{"formula": "delta-WN", "sg": "P-6m2", "case": "-1.6% uniaxial strain along [1-100]", "xc": "SevenNet-0 (machine-learned potential)", "energy relative to the unstrained cell [meV/atom]": 2.727, "uniaxial stress, positive in tension [GPa]": -5.295}
{"formula": "HfSeTe", "case": "freestanding sheet, under an in-plane biaxial strain of +2.4%", "xc": "r2SCAN", "energy relative to the unstrained cell [meV/atom]": 10.93, "mean in-plane stress, positive in tension [N/m]": 1.755}